DFT results

1. La₃ScSe₆ (Cmc2₁, No. 36): r2SCAN+rVV10 per-atom electron population of the occupied La(5d) states 1.7, per-atom electron population of the occupied La(4f) states 0.2, mean energy of the filled lanthanum 4f states measured from the valence band edge -0.96 eV, per-atom electron population of the occupied Sc(3d) states 1.6, per-atom electron population of the occupied Se(4p) states 4.7, mean energy of the filled selenium 4p states measured from the valence band edge -1.55 eV
2. BaHfSe₃ (P6₃/mmc, No. 194): r2SCAN+rVV10 mean Ba Bader volume 28.8 Å³, mean Hf Bader volume 12.8 Å³, mean Se Bader volume 32.8 Å³
3. ZrTeSe (P3m1, No. 156): r2SCAN+rVV10 Pugh's ductility index (B/G) 1.43, longitudinal wave velocity 3.17 km s⁻¹, v_t 1.90 km s⁻¹, average sound speed v_avg 2.11 km s⁻¹, Θ_D 205 K, minimum phonon thermal conductivity 0.42 W/(m·K)
4. La2Rh3Sb2 (I213): r²SCAN C11 121 GPa, C12 52.7 GPa, C44 28.3 GPa
5. K₂TlAsF₆ (P1, No. 1): r2SCAN shifted to the HSE06 gap long-wavelength refractive index 1.60, high-frequency dielectric constant 2.56, refractive index n (λ = 589 nm) 1.62, long-wavelength refractive-index anisotropy 0.063, birefringence (λ = 589 nm) 0.068, V_d 33
6. Ba6IrPdAg2 (R3): r²SCAN mean Ba Bader volume 37.7 Å³, mean Ir Bader volume 44.8 Å³, mean Pd Bader volume 45.2 Å³, mean Ag Bader volume 53.4 Å³
7. Cu₂SbF₈ (C2/m, No. 12): HSE06 theoretical energy gap 0.00 eV
8. TiNb₂Rh₃ (Cmmm, No. 65): r²SCAN real relative permittivity (n² − k²) at 633 nm 1.3, dielectric loss factor ε″ at 633 nm wavelength 29